A top In atom (originally bonded to 6 F) carrying 1 acnac (the surface has 1 F fewer; acnac = 4-iminopent-2-en-2-olate) on InF3 (01-12) (periodic surface cell, 1.17 nm² in area) was studied in r2SCAN+rVV10, where its Bader charge of the In atom equals 2.20 e, its total Bader charge of the ligands equals -0.52 e, its outward displacement of the In atom equals -0.01 Å, its length of the In atom's shortest bond to the surface equals 2.05 Å and its number of the In atom's remaining bonds to the surface equals 5. In_Sn in ordered inverse spinel dizinc stannate [#91] was studied in DFT-r2SCAN, where its Bader charge of the In atom (defect charge +1) equals 1.94 e and its Bader charge of the In atom (defect charge -1) equals 1.95 e.